DFT results

Calculations on a W_Al center in ordered Sc0.125Al0.875N (Cm, monoclinic) (an ordered alloy, on the 2a site with 4 N neighbours at a mean 1.91 Å) with DFT (r2SCAN) yield a distance from the W atom to its nearest neighbour, N (charge +2) of 1.92 Å, a displacement of the W atom from the lattice site (charge +2) of 0.18 Å, a distance from the W atom to its nearest neighbour, N (charge +1) of 1.96 Å, a displacement of the W atom from the lattice site (charge +1) of 0.29 Å, a distance from the W atom to its nearest neighbour, N (charge -1) of 1.94 Å and a displacement of the W atom from the lattice site (charge -1) of 0.36 Å.

With hybrid DFT (HSE06), we obtain for a W_B center in cubic boron nitride a distance from the W atom to its nearest neighbour, N (charge -1) of 1.83 Å and a displacement of the W atom from the lattice site (charge -1) of 0.23 Å.

Calculations on interstitial W in wurtzite InN (P63mc) with DFT (r2SCAN) (remark: the guest may have taken a host atom's site) yield a distance from the W atom to its nearest neighbour, N (charge +6) of 1.87 Å.